Calculated properties

formula	symmetry	theory	volume [A^3/atom]
C28H22Cl2CuN6O2S2	P-1	r²SCAN+rVV10	10.5
In3Al5O12	Ia-3d	DFT (r2SCAN)	10.4